- monoclinic BeMgSe2 [Cm]: vdW-DF3-opt1 (remark: doubtful: it includes the strain energy of another functional's geometry) ΔHf -1.01 eV atom⁻¹
- Cu2S3 [Fdd2]: r²SCAN ΔHf -0.11 eV atom⁻¹
- tetragonal Bi4Mg2PbSi [I-4]: PET-OMat-S (machine-learned potential) ΔHf 0.14 eV atom⁻¹
- orthorhombic Al2As3Ga [C2221]: SCAN (remark: doubtful: it includes the strain energy of another functional's geometry) ΔHf -0.52 eV atom⁻¹
- hexagonal AgAsBe [P63/mmc]: r²SCAN ΔHf 0.04 eV atom⁻¹
- In2Al3P4As [R3m]: LDA (remark: doubtful: it includes the strain energy of another functional's geometry) ΔHf -0.39 eV atom⁻¹
- monoclinic BaS4SrTi [P21/m]: r2SCAN+SOC ΔHf -2.12 eV atom⁻¹
- tetragonal Co3Fe2Pd [P4mm]: SevenNet-0 (machine-learned potential) (remark: doubtful: it relaxed to a cell whose proportions differ from the given one's by over 8%) ΔHf 0.07 eV atom⁻¹
- rhombohedral Br3ClI2Rb2 [R3m]: RPA@r2SCAN ΔHf -1.22 eV atom⁻¹
- HfZrInAl [P4mm]: PBEsol ΔHf -0.37 eV atom⁻¹
- trigonal STe3W2 [P-3m1]: r²SCAN (remark: doubtful: it includes the strain energy of another functional's geometry) ΔHf -0.23 eV atom⁻¹
- tetragonal AuTiZr2 [P42/mmc]: HSE06 (remark: doubtful: it includes the strain energy of another functional's geometry) ΔHf -0.30 eV atom⁻¹